Computed values

Boltzmann equation in PET-MAD, on a structure that the potential relaxed and DFT didn't predicts that CuHg$_2$GaSe$_4$ in I$\bar{4}$2m (temperature: 300) has a MLIP-BTE ⟨κ$_{lat}$⟩ at 300 K of 0.89 W/(m K), a κ$_L$ along the highest-κ$_L$ direction (BTE, MLIP, 300 K) of 1.00 W/(m K), a lowest directional lattice thermal conductivity at 300 K from the Boltzmann transport equation with a machine-learning interatomic potential of 0.66 W/(m K), a MLIP-based Boltzmann-transport lattice thermal conductivity anisotropy (highest/lowest direction) at 300 K of 1.53, a directionally averaged lattice thermal conductivity κ$_L$ of the isotopically pure crystal at 300 K from the phonon BTE with an ML potential of 0.89 W/(m K) and an average fractional linewidth Γ/ω at T = 300 K from the phonon BTE with an ML potential of 6.79 %.

Boltzmann equation in PET-OMat, on a structure that the potential relaxed and DFT didn't predicts that Cu2MnS2 in C2 (temperature: 300) (remark: without scattering by spins) has a MLIP-BTE ⟨κ$_{lat}$⟩ at 300 K of 1.09 W/(m K), a κ$_L$ along the highest-κ$_L$ direction (BTE, MLIP, 300 K) of 1.23 W/(m K), a lowest directional lattice thermal conductivity at 300 K from the Boltzmann transport equation with a machine-learning interatomic potential of 0.83 W/(m K), a MLIP-based Boltzmann-transport lattice thermal conductivity anisotropy (highest/lowest direction) at 300 K of 1.47, a directionally averaged lattice thermal conductivity κ$_L$ of the isotopically pure crystal at 300 K from the phonon BTE with an ML potential of 1.09 W/(m K) and a lattice thermal conductivity along the a axis at 300 K from the Boltzmann transport equation with a machine learning interatomic potential of 1.22 W/(m K).

Boltzmann equation in PET-MAD, on a structure that the potential relaxed and DFT didn't predicts that Na$_4$Tl$_4$Al$_6$Si$_6$O$_{24}$BrF in P23 (temperature: 300) has a MLIP-BTE ⟨κ$_{lat}$⟩ at 300 K of 1.01 W/(m K), a κ$_L$ along the highest-κ$_L$ direction (BTE, MLIP, 300 K) of 1.01 W/(m K), a lowest directional lattice thermal conductivity at 300 K from the Boltzmann transport equation with a machine-learning interatomic potential of 1.01 W/(m K), a MLIP-based Boltzmann-transport lattice thermal conductivity anisotropy (highest/lowest direction) at 300 K of 1.00, a directionally averaged lattice thermal conductivity κ$_L$ of the isotopically pure crystal at 300 K from the phonon BTE with an ML potential of 1.02 W/(m K) and an average fractional linewidth Γ/ω at T = 300 K from the phonon BTE with an ML potential of 6.80 %.

Boltzmann equation in PET-MAD, on a structure that the potential relaxed and DFT didn't gives RuTeS in P2$_1$3 (temperature: 300) a MLIP-BTE ⟨κ$_{lat}$⟩ at 300 K of 13.93 W/(m K), a κ$_L$ along the highest-κ$_L$ direction (BTE, MLIP, 300 K) of 13.93 W/(m K), a lowest directional lattice thermal conductivity at 300 K from the Boltzmann transport equation with a machine-learning interatomic potential of 13.93 W/(m K), a MLIP-based Boltzmann-transport lattice thermal conductivity anisotropy (highest/lowest direction) at 300 K of 1.00, a directionally averaged lattice thermal conductivity κ$_L$ of the isotopically pure crystal at 300 K from the phonon BTE with an ML potential of 14.59 W/(m K) and an average fractional linewidth Γ/ω at T = 300 K from the phonon BTE with an ML potential of 0.37 %.

Boltzmann equation in PET-MAD, on a structure that the potential relaxed and DFT didn't gives ZnBe2Te3 in P3m1 (temperature: 300) a MLIP-BTE ⟨κ$_{lat}$⟩ at 300 K of 24.38 W/(m K), a κ$_L$ along the highest-κ$_L$ direction (BTE, MLIP, 300 K) of 26.78 W/(m K), a lowest directional lattice thermal conductivity at 300 K from the Boltzmann transport equation with a machine-learning interatomic potential of 19.58 W/(m K), a MLIP-based Boltzmann-transport lattice thermal conductivity anisotropy (highest/lowest direction) at 300 K of 1.37, a directionally averaged lattice thermal conductivity κ$_L$ of the isotopically pure crystal at 300 K from the phonon BTE with an ML potential of 27.30 W/(m K) and an average fractional linewidth Γ/ω at T = 300 K from the phonon BTE with an ML potential of 0.62 %.

Boltzmann equation in PET-MAD, on a structure that the potential relaxed and DFT didn't predicts that Cu$_4$SnP$_{10}$ in R3m (temperature: 300) has a MLIP-BTE ⟨κ$_{lat}$⟩ at 300 K of 2.43 W/(m K), a κ$_L$ along the highest-κ$_L$ direction (BTE, MLIP, 300 K) of 2.43 W/(m K), a lowest directional lattice thermal conductivity at 300 K from the Boltzmann transport equation with a machine-learning interatomic potential of 2.43 W/(m K), a MLIP-based Boltzmann-transport lattice thermal conductivity anisotropy (highest/lowest direction) at 300 K of 1.00, a directionally averaged lattice thermal conductivity κ$_L$ of the isotopically pure crystal at 300 K from the phonon BTE with an ML potential of 2.47 W/(m K) and an average fractional linewidth Γ/ω at T = 300 K from the phonon BTE with an ML potential of 3.20 %.

Boltzmann equation in PET-MAD, on a structure that the potential relaxed and DFT didn't predicts that LaBiThO$_2$ in I4mm (temperature: 300) has a MLIP-BTE ⟨κ$_{lat}$⟩ at 300 K of 6.80 W/(m K), a κ$_L$ along the highest-κ$_L$ direction (BTE, MLIP, 300 K) of 8.72 W/(m K), a lowest directional lattice thermal conductivity at 300 K from the Boltzmann transport equation with a machine-learning interatomic potential of 2.98 W/(m K), a MLIP-based Boltzmann-transport lattice thermal conductivity anisotropy (highest/lowest direction) at 300 K of 2.92, a directionally averaged lattice thermal conductivity κ$_L$ of the isotopically pure crystal at 300 K from the phonon BTE with an ML potential of 6.81 W/(m K) and an average fractional linewidth Γ/ω at T = 300 K from the phonon BTE with an ML potential of 1.10 %.

Boltzmann equation in PET-OMat, on a structure that the potential relaxed and DFT didn't predicts that CoMn$_4$O$_5$ in P4$_1$ (temperature: 300) has a MLIP-BTE ⟨κ$_{lat}$⟩ at 300 K of 10.43 W/(m K), a κ$_L$ along the highest-κ$_L$ direction (BTE, MLIP, 300 K) of 11.29 W/(m K), a lowest directional lattice thermal conductivity at 300 K from the Boltzmann transport equation with a machine-learning interatomic potential of 10.00 W/(m K), a MLIP-based Boltzmann-transport lattice thermal conductivity anisotropy (highest/lowest direction) at 300 K of 1.13, a directionally averaged lattice thermal conductivity κ$_L$ of the isotopically pure crystal at 300 K from the phonon BTE with an ML potential of 10.43 W/(m K) and an average fractional linewidth Γ/ω at T = 300 K from the phonon BTE with an ML potential of 3.88 %.